First-principles data

## 4H-SiC, substitutional magnesium on the silicon site, Si(k) site, total magnetization 2 μ_B (q = 0) and 1 μ_B (q = -1)
DD-r2SCAN + one-dimensional multiphonon theory with HSE06 coupling results
remark: the carrier changes its orbital on the way; from an extrapolated curve; such values missed their lab check badly, and real capture can be far faster
hole capture cross-section σp at room temperature via direct multiphonon emission, defect charge q = -1 before capture: 3.7e-15 cm²

## β-Si3N4, substitutional osmium on the silicon site, M_tot = 2 μ_B at q = +2, M_tot = 1 μ_B at q = +1
HISS + one-dimensional multiphonon theory with HSE06 coupling results
remark: the spin is unsure; such values missed their lab check badly, and real capture can be far faster
hole capture cross-section σp at room temperature via direct multiphonon emission, defect charge q = +1 before capture: 4.4e-20 cm²

## monoclinic HfO2 (P21/c), substitutional phosphorus on the hafnium site, M_tot = 1 μ_B at q = 0, M_tot = 0 μ_B at q = -1
r2SCAN + one-dimensional multiphonon theory with HSE06 coupling results
remark: one charge is never the lowest (negative U); such values missed their lab check badly, and real capture can be far faster
direct non-radiative multiphonon capture cross-section for electrons at room temperature, defect initially in charge state 0: 5.1e-18 cm²

## GaN, substitutional gold on the gallium site, M_tot = 2 μ_B at q = 0, M_tot = 1 μ_B at q = -1
DD-r2SCAN + one-dimensional multiphonon theory with HSE06 coupling results
remark: from an extrapolated curve; other routes probably dominate; such values missed their lab check badly, and real capture can be far faster
direct non-radiative multiphonon capture cross-section for electrons at room temperature, defect initially in charge state 0: 7e-24 cm²
hole capture cross-section σp at room temperature via direct multiphonon emission, defect charge q = -1 before capture: 7.9e-22 cm²

## α-quartz SiO2, substitutional sulfur on the oxygen site adjacent to a vacant oxygen site, N↑ − N↓ equivalent to 1 μB at q = +1 and 0 μB at q = 0, higher-lying local minimum at q = 0
DD-r2SCAN + one-dimensional multiphonon theory with HSE06 coupling results
remark: one charge is never the lowest (negative U); other routes probably dominate; such values missed their lab check badly, and real capture can be far faster
direct non-radiative multiphonon capture cross-section for electrons at room temperature, defect initially in charge state +1: 1.2e-19 cm²

## InGaZnO4 (P2/m), substitutional phosphorus on the oxygen site, ordered cation arrangement, at the O site with 2 Ga and 2 Zn nearest neighbours, mean distance 2.03 Å, net magnetization 1 μB in charge state 0 and 0 μB in charge state -1, metastable structure in charge state -1
HISS + one-dimensional multiphonon theory with HSE06 coupling results
remark: one charge is never the lowest (negative U); such values missed their lab check badly, and real capture can be far faster
direct non-radiative multiphonon capture cross-section for electrons at room temperature, defect initially in charge state 0: 1.5e-15 cm²

## alpha-Al2O3, substitutional hafnium on the aluminum site, M_tot = 1 μ_B at q = 0, M_tot = 0 μ_B at q = -1
HSE06 + one-dimensional multiphonon theory results
remark: one vibration describes it poorly; such values missed their lab check badly, and real capture can be far faster
direct non-radiative multiphonon capture cross-section for electrons at room temperature, defect initially in charge state 0: 8.6e-22 cm²
direct non-radiative multiphonon capture cross-section for electrons at 450 K, defect initially in charge state 0: 2.5e-19 cm²
nonradiative electron capture coefficient at room temperature, direct multiphonon emission, for a center initially in charge state 0: 1.6e-14 cm³/s
Eσ for electron capture near 300 K, initial charge state q = 0: 0.43 eV

## Si, substitutional carbon dopant adjacent to a substitutional zinc dopant, M_tot = 1 μ_B at q = -1, M_tot = 0 μ_B at q = -2
DD-r2SCAN + one-dimensional multiphonon theory with HSE06 coupling results
remark: the carrier changes its orbital on the way; from an extrapolated curve; other routes probably dominate; such values missed their lab check badly, and real capture can be far faster
hole capture cross-section σp at room temperature via direct multiphonon emission, defect charge q = -2 before capture: 5.3e-19 cm²